Crystal, System, Method, Remark, Length of the shortest adsorbate-to-surface Ru-Al bond [Å], Largest Ru-C bond length change upon adsorption [Å], Largest adsorption-induced change in C-C bond length [Å]
RuCp2 adsorbed on bare amorphous Al2O3, "coverage 0.90 per nm², intact", r²SCAN+rVV10, "one small patch, and a learned potential made the glass; a bond of the surface opens", 2.64, 0.057, -0.011